Within GGA-PBEsol, a neutral Ge-on-Si antisite in ordered IrSi₀.₂₅Ge₀.₇₅ (R3) (32-atom supercell) is found to have an electronic DOS in a window of about ±0.4 eV centered on the Fermi energy of 0.213 states/eV per atom. Within GGA-PBE, In substituting for Sn (next to 2 Au and 4 Cu) in AuCu3Sn4 (P2/m) (1 in 16) is found to have an electronic DOS in a window of about ±0.4 eV centered on the Fermi energy of 0.360 states/eV per atom. A Ge substitutional on N (next to 2 Lu and 4 Ti) in LuTiN₂ (P4/mmm) (substituted fraction x = 1/16) was studied in GGA-PBE, where its electronic DOS in a window of about ±0.4 eV centered on the Fermi energy equals 0.296 states/eV per atom. A Ni substitutional on Cu in CaCuP (P6₃/mmc) (substituted fraction x = 1/8) was studied in LDA, where its electronic DOS in a window of about ±0.4 eV centered on the Fermi energy equals 0.162 states/eV per atom. Within GGA-PBE, a Cu substitutional on Li in LiCa₂Mg (Fm3̄m) (substituted fraction x = 1/8) is found to have an electronic DOS in a window of about ±0.4 eV centered on the Fermi energy of 0.904 states/eV per atom. Ti₃NbAl₂C₂ (P3m1) was studied in GGA-PBEsol, where its electronic DOS in a window of about ±0.4 eV centered on the Fermi energy equals 0.380 states/eV per atom. LiCo₃Fe₃Si₄ (R3m) was studied in GGA-PBE, where its electronic DOS in a window of about ±0.4 eV centered on the Fermi energy equals 0.740 states/eV per atom, its spin polarization P close to the Fermi level equals -46.94 % and its highest spin moment of any atom equals 1.715 μ_B. A Cl substitutional on N (site 3 of 4) in ordered W₀.₅Mo₀.₅N (P3m1) (substituted fraction x = 1/16) was studied in GGA-PBEsol, where its electronic DOS in a window of about ±0.4 eV centered on the Fermi energy equals 0.434 states/eV per atom. A neutral H interstitial defect in B20 chromium monosilicide (32-atom supercell) was studied in PW91, where its electronic DOS in a window of about ±0.4 eV centered on the Fermi energy equals 0.968 states/eV per atom, its total spin magnetic moment of the cell equals 0.009 μ_B and its highest spin moment of any atom equals 0.001 μ_B. A neutral Ge-on-C antisite in Si₂CGe (R3m) (28-atom supercell) was studied in GFN1-xTB (tight binding), where its electronic DOS in a window of about ±0.4 eV centered on the Fermi energy equals 0.122 states/eV per atom. LaPd₂Si₂ (I4/mmm) (with +1.5% equibiaxial strain applied parallel to (001)) was studied in GGA-PBE, where its electronic DOS in a window of about ±0.4 eV centered on the Fermi energy equals 0.534 states/eV per atom. Within GGA-PBEsol, an Al substitutional on Fe (site 5 of 6) in Fe₃CoPdNi (P4mm) (doped with 16.7% aluminum) is found to have an electronic DOS in a window of about ±0.4 eV centered on the Fermi energy of 0.888 states/eV per atom, a spin polarization P close to the Fermi level of -51.69 %, a total spin magnetic moment of the cell of 17.84 μ_B and a highest spin moment of any atom of 2.895 μ_B.